compound & system & functional & remark & initial-state chemical shift of the O 1s binding energy from its mean in the defect-free film [eV] & initial-state chemical shift of the O 1s XPS binding energy from the same atom's defect-free value [eV] \\
\hline
InGaZnO$_{4}$ (amorphous) & O atom (bonded to 1 Ga and 2 Zn; 3.41 Å from the defect) at an O vacancy (charge 0; the missing O was bonded to 3 In and 1 Zn; nearest metals Zn at 1.6 Å, In at 2.0 Å, In at 2.3 Å, In at 2.5 Å and Zn at 3.0 Å) & r²SCAN & not checked against measurements; a learned potential made the glass; with the core hole its sign may differ & 0.20 & -0.23 \\
amorphous 2:1:2 indium-gallium-zinc oxide & O atom (bonded to 2 In and 2 Zn; 3.51 Å from the defect) at an O vacancy holding one H (charge +1; as H on metal; the missing O was bonded to 2 In and 2 Zn; nearest metals Zn at 1.8 Å, Zn at 1.9 Å, In at 2.2 Å, In at 2.6 Å and Ga at 3.4 Å) & r²SCAN & not checked against measurements; a learned potential made the glass; without the cell's charged background, about 0.2 eV higher per unit of positive charge; with the core hole its sign may differ & 0.05 & -0.10 \\
amorphous In-Ga-Zn oxide (In:Ga:Zn = 1:3:2) & O atom (bonded to 2 Ga and 1 Zn; 3.02 Å from the defect) at an O vacancy holding two H (charge +2; as one H on metal and a hydroxyl; the missing O was bonded to 1 Ga and 3 Zn; nearest metals Ga at 1.7 Å, Zn at 2.1 Å, Zn at 2.2 Å, Zn at 2.7 Å and Ga at 3.0 Å) & r²SCAN & not checked against measurements; a learned potential made the glass; includes a lasting rearrangement of the glass; without the cell's charged background, about 0.2 eV higher per unit of positive charge; with the core hole its sign may differ & -0.18 & 0.24 \\
amorphous In-Ga-Zn oxide (In:Ga:Zn = 2:1:1) & O atom (bonded to 2 In and 1 Ga; to 2 In, 1 Ga and 1 Zn without the defect; 3.91 Å from the defect) at interstitial H (charge +1; as a hydroxyl; nearest metals Ga at 2.3 Å, In at 2.4 Å, Ga at 2.5 Å, Ga at 2.8 Å and In at 3.0 Å) & r²SCAN & not checked against measurements; a learned potential made the glass; without the cell's charged background, about 0.2 eV higher per unit of positive charge; with the core hole its sign may differ & -0.38 & -0.35 \\
amorphous oxide of Ga and Zn in the atomic ratio 1:2 & O atom (bonded to 1 Ga and 3 Zn; 3.30 Å from the defect) at an O vacancy (charge +2; the missing O was bonded to 4 Zn; nearest metals Zn at 2.2 Å, Zn at 2.6 Å, Zn at 3.0 Å, Ga at 3.1 Å and Zn at 3.2 Å) & r²SCAN & not checked against measurements; a learned potential made the glass; without the cell's charged background, about 0.2 eV higher per unit of positive charge; with the core hole its sign may differ & 0.00 & -0.54 \\
amorphous In-Ga oxide (In:Ga = 3:1) & O atom (bonded to 3 In and 1 Ga; 3.17 Å from the defect) at an O vacancy holding one H (charge -1; as H on metal; the missing O was bonded to 4 In; nearest metals Ga at 1.6 Å, In at 2.2 Å, In at 2.3 Å, In at 2.6 Å and In at 3.7 Å) & r²SCAN & not checked against measurements; a learned potential made the glass; it may ionize in a larger cell; metals trap two of the electrons, and in HSE06 such forms are almost never as stable as charge +1; without the cell's charged background, about 0.2 eV higher per unit of positive charge; with the core hole its sign may differ & 0.21 & -0.23 \\
amorphous 5:1:3 indium-gallium-zinc oxide & O atom (bonded to 2 In and 2 Zn; 2.65 Å from the defect) at interstitial H (charge +1; as a hydroxyl; nearest metals Zn at 2.3 Å, In at 2.6 Å, In at 2.7 Å, In at 2.8 Å and In at 2.9 Å) & r²SCAN & not checked against measurements; a learned potential made the glass; without the cell's charged background, about 0.2 eV higher per unit of positive charge; with the core hole its sign may differ & -0.50 & 0.20 \\
amorphous 2:2:1 indium-gallium-zinc oxide & O atom (bonded to 1 In, 1 Ga and 1 Zn; 3.80 Å from the defect) at interstitial H (charge -1; as a hydroxyl; nearest metals Ga at 2.4 Å, In at 2.6 Å, In at 2.6 Å, In at 2.6 Å and In at 2.9 Å) & r²SCAN & not checked against measurements; a learned potential made the glass; it may ionize in a larger cell; metals trap two of the electrons, and in HSE06 such forms are almost never as stable as charge +1; without the cell's charged background, about 0.2 eV higher per unit of positive charge; with the core hole its sign may differ & -0.05 & -0.02 \\